First-principles data

With DFT-r2SCAN, we obtain for orthorhombic Nb5Ru6Pt (Immm, no. 71) a volume of 15.6 Å³/atom.

With DFT-r2SCAN, we obtain for tetragonal Ni4Au3 (I4/mmm, no. 139) a volume of 13.6 Å³/atom.

With MACE-MPA-0 (machine-learned potential), we obtain for UPtAl (P-62m) a volume of 19.5 Å³/atom.

Calculations on rhombohedral HgSnBi2 (R-3m, no. 166) with PET-OMat-S (machine-learned potential) (remark: doubtful: it relaxed to a cell whose proportions differ from the given one's by over 8%) yield a volume of 31.3 Å³/atom.